Calculated properties

optB88-vdW run on PtPd3(11-20) surface (P-6m2, no. 187), film thickness 8.2 Å (remark: doubtful) finished: density of states within about 0.2 eV of the Fermi energy = 2.189 states/eV per atom
r²SCAN run on NbFeSe2 (P2_1/c, no. 14), sheet, layer count 1 finished: density of states within about 0.2 eV of the Fermi energy = 0.252 states/eV per atom, DOS spin polarization near E_F = 0.34 %, largest local magnetic moment (spin contribution) = 2.581 μ_B
r²SCAN run on Zn3GeSb4 (I-42m), neutral Sb-on-Zn antisite (site 1 of 2), 32-atom cell, from the pure elements finished: formation enthalpy = -0.22 eV
PBEsol run on Zn2SSe (I-42d) finished: single-crystal elastic constant C44 = 43.85 GPa, ν_VRH = 0.308, aggregate compressional wave velocity V_P = 4.850 km/s, shear sound speed (polycrystalline) = 2.553 km/s, Debye characteristic temperature from elastic data = 309.2 K
optB88-vdW run on TaNb4VC3 (P3m1), neutral Ta-on-V antisite, 36-atom cell, from the pure elements (remark: doubtful: it includes the strain energy of another functional's geometry) finished: formation enthalpy = -0.32 eV
PBEsol run on Rb2Po3 (Cc, no. 9), neutral missing Rb atom (site 1 of 2), supercell of 30 atoms finished: average outward relaxation of the first-neighbor shell around the defect = -0.004 Å, maximum atomic displacement in the host lattice = 0.180 Å
PBEsol run on RbAgH2Br4 (I222) finished: G_VRH = 5.36 GPa, E_VRH = 14.00 GPa, ν_VRH = 0.305, aggregate compressional wave velocity V_P = 2.201 km/s, shear sound speed (polycrystalline) = 1.166 km/s
PBEsol run on Ti4CN3 (P2/c) finished: enthalpy of formation = -1.70 eV per atom
optB88-vdW run on Sn2GeSi (Cm, no. 8) finished: density of states within about 0.4 eV of the Fermi energy = 0.059 states/eV per atom
TM run on ScSb5Se6Te3 (Cm, no. 8), sheet, 2 layers thick (remark: doubtful) finished: VBM depth below vacuum = 4.06 eV
rMS-RPBEl run on LaRhPF (P4/nmm) finished: density of states within about 0.2 eV of the Fermi energy = 0.323 states/eV per atom
HSE12s run on A15 Mo3Pt (Pm-3n, no. 223), Zn atom occupying a Pt lattice site, substitution level 1/8 finished: density of states within about 0.4 eV of the Fermi energy = 0.774 states/eV per atom